Calculated properties

According to transition-state theory on r2SCAN+rVV10, the reaction Si-O + NH3 → Si-NH2 + H-O of one molecule with one Si-O bond in hydrogen-free silicon oxycarbide glass with 9 atomic percent carbon (simulated as Si$_{42}$C$_{10}$O$_{64}$) (attack on Si bonded to 4 O, cleaving one typical 1.61 Å bond to O that bridges 2 Si at 129°) (remark: not checked against measurements; the glass is a bond-switching model; may be several orders of magnitude too high; the attacked bond doesn't fully break; no tunnelling or back reaction) has a log10(k/s⁻¹) at 25 °C, with the molecule already next to the bond of -24.1 and a log10 of the reaction rate per bond in s⁻¹ at 25 °C, in equilibrium with the gas at 1 bar of -24.2.

At the r2SCAN+rVV10 level, a gain peak (mostly the antisymmetric C-H stretch of CH3 bonded to O) in the infrared difference spectrum (after less before, reacting groups only, field normal to the surface, 20 cm-1 line width) of the step O-H* + SiPh(OMe)3 → O-SiPh(OMe)2* + MeOH on hydroxylated α-cristobalite SiO$_{2}$(101) (single silanols, 4.9 OH/nm²) (cell covering 1.6 square nanometres) (remark: not checked against measurements; the product may have lower forms) shows an increase in infrared intensity per cell (equivalent single line of the same height) of 15 km/mol.